Simulation summary

Crystal; Space group; System; Theory; Remark; net unpaired spin on all oxygen atoms combined [electrons]; net unpaired spin on all silicon atoms combined [electrons]
α-quartz SiO2; P3221; vacancy of Si, charge -1, spin 1/2, about C1 symmetry; hybrid DFT (HSE06); this charge is never the stable one; 1.00; 0.00